DFT results

[optB88-vdW//rev-vdW-DF2] cyclo[CCCH2CH2CCCH2CH] adsorbed on Ir(111) (remark: the same calculation in rev-vdW-DF2 missed its lab check): ΔEf [CH₄(g)/H₂(g) reference] = 7.21 eV
[r2SCAN+rVV10//rev-vdW-DF2] adsorbed Ru(CH₂CHCHCH₂) on Ru(10-11) (remark: the same calculation in rev-vdW-DF2 missed its lab check): ΔEf (vs. Ru(s), CH₄(g), H₂(g)) = 3.21 eV